{"compound": "monoclinic Sc4AsTeSeS", "space_group": "P2/m", "method": "PET-OMAD-S (machine-learned potential)", "remark": "without LO-TO splitting", "top zone-centre optical mode [1/cm]": 345}
{"compound": "rhombohedral Sc2AsTe", "space_group": "R-3m", "method": "LDA", "average volume per atom [Å³/atom]": 21.4}
{"compound": "GeS2", "space_group": "P42/nmc", "system": "at 1 GPa", "method": "PBEsol+D3(BJ)", "remark": "doubtful: it relaxed to a cell whose proportions differ from the given one's by over 8%", "hole effective mass m_h* harmonically averaged over directions [m_e]": 1.153}
{"compound": "tetragonal AlTaN2O", "space_group": "P4mm", "system": "under 10 GPa pressure", "method": "PBEsol", "effective mass of electrons [m_e]": 0.47}
{"compound": "monoclinic CsKNH5", "space_group": "Cm", "method": "PBEsol", "remark": "doubtful", "hole effective mass m_h* harmonically averaged over directions [m_e]": 6.284}
{"compound": "NiPdIn2", "space_group": "Pmm2", "system": "+0.5% biaxial strain in the (001) plane", "method": "GAM", "average volume per atom [Å³/atom]": 17.4}
{"compound": "hexagonal Ti6RuTeSe", "space_group": "P-6", "system": "cell parameters taken from Zr6RuTeSe", "method": "r²SCAN-L", "mean density of states in a window of roughly ±0.2 eV centred on E_F [states/eV per atom]": 1.242}
{"compound": "wolframite-type InVO4", "method": "mBJ", "remark": "doubtful", "effective mass of electrons [m_e]": 4.31}